2H-MoTe2 (space group P63/mmc, #194), neutral Vac_{Te}, 24-atom cell, Mo-rich by rSCAN (remark: doubtful: it includes the strain energy of another functional's geometry) -> energy of formation 2.3 eV
In4AsSb3 (space group Amm2, #38) by DFT (PBEsol) -> ρ_calc 5.661 g/cm3, average distance from each atom to its closest neighbor 2.734 Å, lattice parameter along the a axis 4.537 Å, b lattice parameter 9.079 Å, lattice parameter c 12.81 Å, average distance between In and its 4 nearest neighbours 2.779 Å